Computed values

## V3Ni (Pm-3n), Ti substituting for Ni, 1 in 8
OFR2 results
remark: doubtful: it includes the strain energy of another functional's geometry
substitution energy: 1.01 eV

## ScAs₃S₆ (P2₁/m), phosphorus-for-sulfur substitution (site 2 of 6), 1 of 24 replaced
HSE06+D3(BJ) results
remark: doubtful: it includes the strain energy of another functional's geometry
substitution energy: 1.60 eV

## CuIrCa₂N (P4/mmm), tin-for-iridium substitution, 1 of 6 replaced
optB88-vdW results
remark: doubtful: it includes the strain energy of another functional's geometry
substitution energy: 2.14 eV

## ZnHg₂La (Fm-3m), tin-for-zinc substitution, 1 of 8 replaced
PET-OMat-S (machine-learned potential) results
substitution energy: -0.74 eV